{"formula": "YScInN3", "sg": "Imm2", "xc": "mBEEF", "formation enthalpy [eV per atom]": -1.23}
{"formula": "CaMg2CdO4", "sg": "Cmmm", "xc": "r2SCAN meta-GGA", "formation enthalpy [eV per atom]": -2.45}
{"formula": "VKTe₃", "sg": "#20", "xc": "MACE-MPA-0 (machine-learned potential)", "formation enthalpy [eV per atom]": -0.55}
{"formula": "Zn₂HgSeTe₂", "sg": "#44", "xc": "HSE06 hybrid DFT", "formation enthalpy [eV per atom]": -0.54}
{"formula": "Y₂S₂Te", "sg": "#71", "xc": "PET-OMAD-S (machine-learned potential)", "formation enthalpy [eV per atom]": -1.90}
{"formula": "NaHBrI", "sg": "#6", "xc": "RPA@r²SCAN", "formation enthalpy [eV per atom]": -0.93}
{"formula": "PtZrO₄", "sg": "#109", "xc": "r2SCAN meta-GGA", "formation enthalpy [eV per atom]": -2.10}
{"formula": "SrCaAuP", "sg": "F-43m", "xc": "r2SCAN meta-GGA", "formation enthalpy [eV per atom]": -1.02}
{"formula": "AlCu₄Ti", "sg": "#216", "xc": "HSE06 hybrid DFT", "remark": "doubtful: it includes the strain energy of another functional's geometry", "formation enthalpy [eV per atom]": -0.06}
{"formula": "rock-salt SnSb", "xc": "r2SCAN meta-GGA", "formation enthalpy [eV per atom]": 0.03}
{"formula": "In2AsSb", "sg": "I-42d", "xc": "PBEsol+D3(BJ)", "remark": "doubtful: it includes the strain energy of another functional's geometry", "formation enthalpy [eV per atom]": -0.05}
{"formula": "Ni₂Nb", "sg": "#71", "xc": "PET-OMat-S (machine-learned potential)", "formation enthalpy [eV per atom]": -0.23}
{"formula": "NbLi₃O₄", "sg": "#12", "xc": "WC", "formation enthalpy [eV per atom]": -2.51}
{"formula": "Bi2Si2O7", "sg": "C2/m", "xc": "optB88-vdW", "formation enthalpy [eV per atom]": -2.18}
{"formula": "Zr₂YN₃", "sg": "#164", "xc": "PET-OMat-S (machine-learned potential)", "formation enthalpy [eV per atom]": -1.83}
{"formula": "Be₃Cd₃S₅Te", "sg": "#156", "xc": "BEEF-vdW", "formation enthalpy [eV per atom]": -0.62}
{"formula": "LiAuC2", "sg": "P-6m2", "xc": "r2SCAN meta-GGA", "formation enthalpy [eV per atom]": 0.13}
{"formula": "Al₄GaInP₂Sb₄", "sg": "#8", "xc": "HSE06 hybrid DFT", "formation enthalpy [eV per atom]": -0.35}
{"formula": "Al2Sn4O11", "sg": "P-1", "xc": "HSE06+D3(BJ)", "formation enthalpy [eV per atom]": -2.08}
{"formula": "D022 Ni₃W", "xc": "DFT (PBEsol)", "formation enthalpy [eV per atom]": -0.11}
{"formula": "Mg₄AsPN₆", "sg": "#8", "xc": "DFT (PBEsol)", "formation enthalpy [eV per atom]": -0.80}
{"formula": "CaB₂C₂", "sg": "#58", "xc": "r2SCAN meta-GGA", "formation enthalpy [eV per atom]": -0.34}
{"formula": "ZrKCs₂OF₅", "sg": "#107", "xc": "SevenNet-l3i5 (machine-learned potential)", "formation enthalpy [eV per atom]": -3.14}
{"formula": "LaNi2Si", "sg": "R-3m", "xc": "rSCAN", "remark": "doubtful: it includes the strain energy of another functional's geometry", "formation enthalpy [eV per atom]": -0.65}
{"formula": "CuW", "sg": "#59", "xc": "HSE06 hybrid DFT", "remark": "doubtful: it includes the strain energy of another functional's geometry", "formation enthalpy [eV per atom]": 0.43}
{"formula": "Y3N2", "sg": "R-3m", "xc": "vdW-DF3-opt2", "remark": "doubtful: it includes the strain energy of another functional's geometry", "formation enthalpy [eV per atom]": -1.54}
{"formula": "CdMgSi₂Sb₄", "sg": "#82", "xc": "PET-MAD-S 1.6 (machine-learned potential)", "formation enthalpy [eV per atom]": -0.05}
{"formula": "PdZr₂Ge", "sg": "#123", "xc": "N12", "formation enthalpy [eV per atom]": -0.63}
{"formula": "Zn₂PbCs₂Te₄", "sg": "#12", "xc": "DFT (PBEsol)", "formation enthalpy [eV per atom]": -0.66}
{"formula": "KCsC₈N₆", "sg": "#8", "xc": "r2SCAN meta-GGA", "formation enthalpy [eV per atom]": 0.03}
{"formula": "PbCaC₄N₄S₄", "sg": "#5", "xc": "optB88-vdW", "remark": "doubtful: it includes the strain energy of another functional's geometry", "formation enthalpy [eV per atom]": -0.32}
{"formula": "Pt2GeSi", "sg": "Fm-3m", "xc": "HSE06 hybrid DFT", "remark": "doubtful: it includes the strain energy of another functional's geometry", "formation enthalpy [eV per atom]": -0.22}